First-principles data

Q: What does HSE06 give for Eu3In2P4 (space group Pnnm) (at the r2SCAN+rVV10 geometry)?
A: The computed band gap is 0.3 eV.
When Eu3In2P4 (Pnnm) is measured, the band gap is 0.5 eV (approximate, from Eg/2kT fit over 130-300 K, resistivity vs temperature).